Ge, substitutional bismuth adjacent to substitutional silicon (Bi_Ge–Si_Ge), at the measured lattice, charge +1, atom: Bi with 1 Si at 2.64 Å and 3 Ge at 2.69 Å, part of the defect by r2SCAN ΔSCF (remark: such values missed their lab check, which had only other elements; one k-point can split like atoms by about 0.3 eV; the frozen core may make Bi's shifts too large) → ΔE_B(Bi 4f) relative to Bi_Ge (q = +1) 0.03 eV, Bi 4f initial-state CLS vs. Bi_Ge (q = +1) 0.02 eV, core-hole screening contribution to the Bi 4f binding-energy shift with respect to substitutional Bi_Ge with charge +1 0.01 eV